First-principles data

gaseous Ru(CO)(PMe3)⁻, doublet, anion of: carbonyl(trimethylphosphine)ruthenium | ωB97X-D3(BJ) | Ru-C distance (center to ligand) 1.782 Å | Ru-P distance 2.153 Å | C-Ru-P angle 93 degrees
anatase TiO2:Sc,F (1 Sc replacing Ti, 1 F replacing O, 8-formula-unit cell), lowest arrangement found, stress-free, space group Cmm2 | r2SCAN+rVV10 (remark: not checked against measurements) | mean bond length of Ti 1.936 Å | shortest bond of Ti 1.846 Å | effective coordination number of Ti 5.8 | largest displacement of Ti from its ideal site 0.19 Å | mean bond length of Sc 2.083 Å | shortest bond of Sc 2.012 Å
amorphous SiO2 with 4.1 OH per nm², C atom (in C4H11O2Si; bonded to 3 H and O) of the adsorbed product of the step O-Si(nPr)(OMe)2* + H2O → O-Si(nPr)(OH)(OMe)* + MeOH (earlier: Si(nPr)(OMe)3 binds at O-H and loses OMe as MeOH), coverage 0.69 per nm² | HSE06 ΔSCF on r2SCAN+rVV10 geometries (remark: its lab check passed, but had no case like this; one small patch, and a learned potential made the glass; the surface is metastable, as it has a lower form; the product may have lower forms) | core-level C 1s binding energy (from the vacuum level of the adsorbate-free surface, calibrated to one measured line) 292.10 eV
gas-phase dissociation SnEtCl2 → SnCl2 + C2H5 | CCSD(T)//ωB97X-D3(BJ) (remark: not checked against measurements) | bond dissociation energy at 0 K 0.85 eV
gas-phase dissociative ionization e⁻ + AlCp → Al⁺ + Cp + 2 e⁻ | B2GP-PLYP-D3(BJ)//ωB97X-D3(BJ) (remark: not checked against measurements) | thermochemical threshold energy at 0 K 9.89 eV
gaseous PtOCl, name: chlorooxoplatinum | ωB97M-V//ωB97X-D3(BJ) (remark: a ground state's spin is unsure; spin-contaminated) | electronic energy of the quartet relative to the doublet -0.03 eV
diffusion of the B interstitial or interstitialcy along the Σ9 (221)[1-10] symmetric tilt grain boundary in diamond-cubic Si, charge 0 | DD-PBE0 (remark: not checked against measurements; its electronic state is unsure) | segregation energy from the same defect in bulk Si (negative if bound) -1.06 eV
clean Cu(111), reaction Hf(NO3)4 → HfN4O12* (with its ring open) at a full inhibitor layer of acetic acid (bound by AcOH → C2H3O2* + ½ H2; 6.7 per nm²), simulation cell cross-section 1.48 nm² | optB88-vdW//r2SCAN+rVV10 (remark: not checked against measurements; the inhibitors move aside, over an unknown barrier) | reaction energy (from the separated reactants to the adsorbed products) -1.03 eV
Y-substituted wurtzite Al0.75Sc0.25N (8.33% cation-site substitution), (0001) film, 0% epitaxial strain, one Al32Sc12Y4N48 SQS supercell | r2SCAN+rVV10 | mean Born effective charge of N (perpendicular to c) -2.77 e | mean Born effective charge of N (along c) -2.93 e
clean Ir(111), I atom (bonded to 3 Ir of the surface) of reacted HI (split into I (on Ir) and H (on Ir)), surface concentration Γ = 0.98 nm⁻² | RPBE ΔSCF on r2SCAN+rVV10 geometries (remark: not checked against measurements; other products may be lower) | core-level I 3d5/2 binding-energy shift (relative to I bonded to H in gaseous HI, after adding the adsorbate-free surface's work function) -2.22 eV
aqueous conversion of [Co(C3H6NO2)(H2O)4]⁺ (octahedral, quartet, ligand bound by 1 amine N and 1 carboxyl O) to [Co(C3H7NO2)(OH)(H2O)4]⁺ (octahedral, quartet, ligand bound by 1 carboxyl O, protonated at amine N), balanced by liquid water; ligand, in any protonation state: β-alaninate | PBE0-D3(BJ)/SMD//B3LYP-D4 with no outer waters (remark: not checked against measurements) | standard Gibbs energy change at 25 °C 27.8 kJ/mol
gaseous TaF4(OiPr), name: tetrafluoro(isopropoxo)tantalum | ωB97M-V//ωB97X-D3(BJ) (remark: not checked against measurements) | vertical ionization energy 11.87 eV | adiabatic ionization energy 10.18 eV | adiabatic electron affinity 0.82 eV | anion vertical detachment energy 2.09 eV
interstitial Ru in amorphous HfO2, charge +3, Fermi level at the gap centre, ⟨lowest-energy site⟩ averaged over the simulation cells | r2SCAN+rVV10 on r2SCAN geometries (remark: not checked against measurements; a learned potential made the glass) | solution energy (against bulk Ru) 3.14 eV | solution energy (against a free Ru atom) -3.53 eV
polar Pca2₁ orthorhombic Hf0.5Zr0.5O2, Hf16Zr16O64 SQS (one configuration), (001) film strained biaxially by +2%, collective polarization reversal, anions crossing the cation planes, Pbcm-mediated | r2SCAN+rVV10 (remark: this method missed its lab check; real films switch at far lower fields) | intrinsic coercive field from the path's steepest slope (forward) 15.0 MV/cm | intrinsic coercive field from the path's steepest slope (backward) 15.0 MV/cm
TiO2 (α-PbO2 prototype, 8 f.u.) with 1 La-for-Ti and 1 V-for-Ti substitutions, space group P1, fully optimized lattice, most stable atomic arrangement found | r2SCAN+rVV10 (remark: not checked against measurements; the α-PbO2-type cell is partly reconstructed; the α-PbO2-type cell's phonons weren't tested) | mean bond length of Ti 1.932 Å | effective coordination number of Ti 5.1 | mean bond length of V 1.758 Å | effective coordination number of V 4 | mean bond length of La 2.356 Å | effective coordination number of La 6.3
hydroxylated monoclinic HfO2(-111), with 2.3 terminal OH and 2.3 bridging OH per nm², band of the antisymmetric Hf-O stretch of O bonded to three Hf (mixed with the skeletal bend at Hf bonded to Br and six O; one mode per cell) at the reacting site after the step O-H* + HfBr4 → O-HfBr3* + HBr, 1.3 nm² cell | r2SCAN+rVV10 (remark: the product may have lower forms) | mean length of the stretching bonds 2.013 Å | Cartesian force constant between the bond's two atoms (along the bond) 10.5 eV/Å² | share of the named motion in the band 43 %
InGaZnO4 in the amorphous phase, O atom (bonded to 3 In and 1 Zn; 3.47 Å from the defect) at an O vacancy (charge 0; the missing O was bonded to 2 In and 2 Zn; nearest metals In at 1.7 Å, Zn at 1.8 Å, In at 2.4 Å, Ga at 3.0 Å and Zn at 3.5 Å) | LAK on r2SCAN geometries (remark: such values missed their lab check; a learned potential made the glass; includes a lasting rearrangement of the glass) | quadrupole coupling C_Q of ¹⁷O 1.49 MHz
C-type yttrium oxide, Er_{Y} center, 24d Wyckoff site with 6 oxygen neighbors, average site–O distance 2.28 Å | hybrid DFT (HSE06) (remark: this charge state isn't settled) | distance from the Er atom to its nearest neighbour, O (charge +2) 2.21 Å | displacement of the Er atom from the lattice site (charge +2) 0.22 Å | distance from the Er atom to its nearest neighbour, O (charge 0) 2.26 Å | displacement of the Er atom from the lattice site (charge 0) 0.01 Å | distance from the Er atom to its nearest neighbour, O (charge -1) 2.25 Å | displacement of the Er atom from the lattice site (charge -1) 0.12 Å
gas-phase dissociative electron attachment e⁻ + SiH(OEt)3 → SiH(OEt)2 + OEt⁻ | PBE0-D3(BJ)//ωB97X-D3(BJ) (remark: not checked against measurements) | thermochemical threshold energy at 0 K 3.43 eV
beta-Ga2O3 (C2/m) containing 3.2×10²¹ aluminum atoms per cubic centimeter in place of 8.33% of its gallium atoms, ordered array of neutral impurities, 6 nearest-neighbor O, pure host's r2SCAN lattice, local symmetry Cs, spin-orbit coupling neglected | LAK on r2SCAN geometries (remark: not checked against measurements; another form is close in energy, and other methods may prefer it) | calculated gap between the doped cell's filled and empty bands (at the sampled k-points) 3.290 eV
an isolated pair of neutral Sc and Hf atoms, lowest electronic state found, relative to the separate atoms | scalar-relativistic r2SCAN (remark: not checked against measurements; lacks spin-orbit coupling, which matters here) | interaction energy (1 Å apart) 133.8 eV | interaction energy (1.1 Å apart) 84.29 eV | interaction energy (1.2 Å apart) 53.81 eV | interaction energy (1.3 Å apart) 34.39 eV | interaction energy (1.4 Å apart) 21.51 eV | interaction energy (1.5 Å apart) 13.08 eV
gaseous Co2(CO)8, name: dicobalt octacarbonyl | ωB97M-V without VV10//ωB97X-D3(BJ) | dipole moment 0.01 D
clean W(110), surface W atom (bonded to 10 W, and to Cl and Ta of the adsorbate; 0.1 Å above the adsorbate-free surface's top heavy atom; one of 3 alike) beside reacted TaCl5 (split into Cl4Ta (on W) and Cl (on W)), surface concentration Γ = 0.88 nm⁻² | r2SCAN on r2SCAN+rVV10 geometries (remark: other products may be lower) | Bader charge of W (ground state) 0.23 e | Bader charge of W (with the core hole, counting its charge) -0.37 e | range of the initial-state W 4f7/2 shifts over the like atoms (highest less lowest) 0.13 eV
gaseous InF3(thf), name: trifluoro(tetrahydrofuran)indium | ωB97X-D3(BJ) | largest F-In-O angle 105 degrees